First-principles data

formula, system, method, remark, segregation energy from the same defect in bulk Si (negative if bound) [eV]
diffusion of the B interstitial or interstitialcy along the Σ9 (221)[1-10] symmetric tilt grain boundary in diamond-cubic Si, charge 0, r2SCAN, not checked against measurements, -1.03